Co4BC (space group Fdd2); r2SCAN+rVV10; atomic volume: 9.0 Å³/atom
Al4NPAs2 (space group Pmm2); GFN1-xTB (tight binding); atomic volume: 18.7 Å³/atom
La2Co2Ge2N (space group C2/m); SevenNet-0 (machine-learned potential); atomic volume: 18.3 Å³/atom
Ge$_4$Pd$_4$S$_3$Se (space group P1, No. 1); PET-OMat-S (machine-learned potential); atomic volume: 18.0 Å³/atom
AuBr$_4$Rb$_2$ (space group P4/mmm, No. 123); DFT-r2SCAN; atomic volume: 37.8 Å³/atom
Pd3Tl2SeS (space group R3m); DFT-PBEsol; atomic volume: 19.8 Å³/atom
L12 CrNi$_3$; vdW-DF2; atomic volume: 12.0 Å³/atom
Mo$_3$Nb$_2$ (space group C2/m, No. 12); DFT-PBEsol; atomic volume: 16.1 Å³/atom
La$_5$Tl$_3$ (space group I4/mcm, No. 140); DFT-PBEsol; atomic volume: 31.3 Å³/atom
BaCuSe$_2$ (space group P4/nmm, No. 129); DFT-PBEsol; atomic volume: 24.4 Å³/atom
Bi$_2$GaHf$_3$Zr$_3$ (space group P$\bar{6}$2m, No. 189); HSE12s; atomic volume: 22.3 Å³/atom
As$_5$Ga$_6$N (space group P31m, No. 157); DFT-PBEsol; atomic volume: 20.3 Å³/atom
Ag$_2$CdS$_3$SiTe (space group Cm, No. 8); DFT-r2SCAN; atomic volume: 24.2 Å³/atom
AgCrSe$_3$Sn (space group Cmcm, No. 63); DFT-PBEsol; atomic volume: 22.7 Å³/atom
Cl$_6$HfLi$_2$ (space group R$\bar{3}$, No. 148); r2SCAN+D3(BJ)-ATM; atomic volume: 22.5 Å³/atom
Ni$_8$Ti (space group I4/mmm, No. 139); DFT-PBEsol; atomic volume: 10.8 Å³/atom